Simulation summary

SrAgZn2Sn [Imm2, no. 44] by r2SCAN => zz component of the Sr electric-field-gradient tensor in its principal axis system 1.71 ×10²¹ V/m², Sr-site field-gradient asymmetry parameter 0.18, magnitude of the Sr quadrupole coupling constant 12.6 MHz, highest zero-field quadrupole resonance frequency of the Sr nuclei 2.10 MHz, zz component of the Ag electric-field-gradient tensor in its principal axis system -2.96 ×10²¹ V/m², Ag-site field-gradient asymmetry parameter 0.53
Cr5SiB2 [I4/mcm, no. 140] by r2SCAN => chromium 3d density of states at the Fermi energy per eV per chromium atom 0.51, silicon 3p density of states at the Fermi energy per eV per silicon atom 0.060, boron 2p density of states at the Fermi energy per eV per boron atom 0.038
Na2MnAlS4 [I-4] by r2SCAN => energy offset ΔE to the next same-spin valence band 0.07 eV
PbMg(BO3)2 [R-3, no. 148] by r2SCAN => avg. Bader charge (Pb) 2.24 e, avg. Bader charge (Mg) 1.78 e, avg. Bader charge (B) 2.42 e, avg. Bader charge (O) -1.48 e
Y5Pd6 [Cmmm, no. 65] by r2SCAN => unscreened Drude ħω_p 3.70 eV, smallest principal value of unscreened ħω_p 3.18 eV, lowest plasmon energy ħω_pl 10.79 eV, plasmonic figure of merit −ε′/ε″ at 633 nm 0.07, solar absorptance α_s (opaque) 44 %, daylight transmittance of a 10 nm film 31 %
CaCuAuGe2 [I-4m2, no. 119] by r2SCAN => closest Ge–Ge contact distance 2.45 Å, distance between the nearest gold and germanium atoms 2.54 Å, distance between the nearest copper and germanium atoms 2.54 Å, distance between the nearest calcium and germanium atoms 3.25 Å
Ra2CaPoO6 [Fm-3m, no. 225] by HSE06 => calculated band gap 3.12 eV
Hf2ZnAs [P21/m, no. 11] by r2SCAN => avg. Bader charge (Hf) 1.36 e, avg. Bader charge (Zn) -1.07 e, avg. Bader charge (As) -1.65 e
SrYPt2 [P4/mmm, no. 123] by r2SCAN => volume 22.9 Å³/atom
SrRu3O12 [R3c, no. 161] by r2SCAN => density 3.05 g/cm3
KAg3O2 [Ibam, no. 72] by r2SCAN with spin–orbit coupling => r2SCAN-calculated gap including spin-orbit effects 0.92 eV
C2H4O2 [Pna21, no. 33] by r2SCAN+rVV10 => avg. Bader charge (C) 0.81 e, avg. Bader charge (H) 0.22 e, avg. Bader charge (O) -1.25 e
Sr5C4S [Cm, no. 8] by r2SCAN => ρλ product along the least favorable axis 172 ×10⁻¹⁶ Ω m²
CaAgAl4 [C2/m, no. 12] by r2SCAN => distance between the nearest silver and aluminum atoms 2.54 Å, distance between the nearest calcium and silver atoms 3.09 Å
K4OI2 [I4/mmm, no. 139] by r2SCAN+rVV10 => hole effective mass in the ab plane 1.4 m0
LaSbAs2 [Cm] by r2SCAN+rVV10 => zz component of the La electric-field-gradient tensor in its principal axis system 8.39 ×10²¹ V/m², La-site field-gradient asymmetry parameter 0.30, magnitude of the La quadrupole coupling constant 41.8 MHz, highest zero-field quadrupole resonance frequency of the La nuclei 8.87 MHz, zz component of the Sb electric-field-gradient tensor in its principal axis system -20.0 ×10²¹ V/m², Sb-site field-gradient asymmetry parameter 0.49